Computed values

rhombohedral Sb ((0001)-plane biaxial strain: +1%) was studied in DFT (PBE), where its wavenumber of the lowest-lying optical phonon at the Brillouin zone centre (negative if imaginary) equals 99.84 cm-1.
Within PET-MAD-S 1.6 (machine-learned potential), BAlSb$_2$ in R3m is found to have a wavenumber of the lowest-lying optical phonon at the Brillouin zone centre (negative if imaginary) of 65.89 cm-1.
Within non-SCC DFTB (tight binding), w-BN in P63mc (+2.4% biaxial strain in the (0001) plane, other dimensions held) is found to have a wavenumber of the lowest-lying optical phonon at the Brillouin zone centre (negative if imaginary) of 454.9 cm-1.
Within AM05, Cu$_2$O in Pn$\bar{3}$m ((001)-plane biaxial strain: -1.2%) is found to have a wavenumber of the lowest-lying optical phonon at the Brillouin zone centre (negative if imaginary) of 72.00 cm-1.
Within Tersoff (force field), GeSi$_{11}$ in Pmm2 (uniaxial strain ε = +1% along [010]) is found to have a wavenumber of the lowest-lying optical phonon at the Brillouin zone centre (negative if imaginary) of 97.91 cm-1.
Within PET-MAD-S 1.6 (machine-learned potential), NbRuN$_2$ in P4/mmm (under an applied pressure of 3 GPa) is found to have a wavenumber of the lowest-lying optical phonon at the Brillouin zone centre (negative if imaginary) of -218.9 cm-1.
Within DFT (PBEsol), HfSrO$_3$ in Pm$\bar{3}$m (at the lattice parameters of SrTiO$_3$) (remark: doubtful) is found to have a wavenumber of the lowest-lying optical phonon at the Brillouin zone centre (negative if imaginary) of -121.5 cm-1.
Within DFT-LDA, ordered CuSe$_{0.5}$Te$_{0.5}$ in P$\bar{6}$m2 (uniaxial strain ε = +0.8% along [0001]) is found to have a wavenumber of the lowest-lying optical phonon at the Brillouin zone centre (negative if imaginary) of 97.89 cm-1.
Within PET-MAD-S 1.6 (machine-learned potential), Al2PAs in R3m is found to have a wavenumber of the lowest-lying optical phonon at the Brillouin zone centre (negative if imaginary) of 90.70 cm-1.
Within SevenNet-l3i5 (machine-learned potential), Zn$_4$Hg$_2$Se$_3$Te$_3$ in P3m1 (applied [11$\bar{2}$0]–[0001] shear of +2.25%) is found to have a wavenumber of the lowest-lying optical phonon at the Brillouin zone centre (negative if imaginary) of 17.99 cm-1.
Within DFT (PBEsol), Ba2HfZrO6 in P4/mmm (-1.6% biaxial strain in the (110) plane) is found to have a wavenumber of the lowest-lying optical phonon at the Brillouin zone centre (negative if imaginary) of 77.02 cm-1, a mean electronic dielectric constant ε$_∞$ of 4.837 and a direction-averaged n(0) of 2.199.
Within DFT-LDA, ordered Zr$_{0.5}$Hf$_{0.5}$Si in Pmmm is found to have a wavenumber of the lowest-lying optical phonon at the Brillouin zone centre (negative if imaginary) of 93.73 cm-1.
PbRbF$_3$ in Pm$\bar{3}$m (under an applied pressure of 2 GPa) was studied in DFT-LDA, where its wavenumber of the lowest-lying optical phonon at the Brillouin zone centre (negative if imaginary) equals -124.3 cm-1.
AlScYN$_3$ in P3m1 was studied in DFT (PBE), where its wavenumber of the lowest-lying optical phonon at the Brillouin zone centre (negative if imaginary) equals 139.3 cm-1, its mean electronic dielectric constant ε$_∞$ equals 9.364 and its direction-averaged n(0) equals 3.060.
Within DFT (r2SCAN), ordered YSc$_{2.5}$Ga$_{0.5}$N$_4$ in P4/mmm ((001)-plane biaxial strain: +2%) is found to have a wavenumber of the lowest-lying optical phonon at the Brillouin zone centre (negative if imaginary) of -193.1 cm-1.
PbGeP$_2$ in R3m was studied in MACE-MPA-0+D3(BJ) (machine-learned potential), where its wavenumber of the lowest-lying optical phonon at the Brillouin zone centre (negative if imaginary) equals -25.38 cm-1.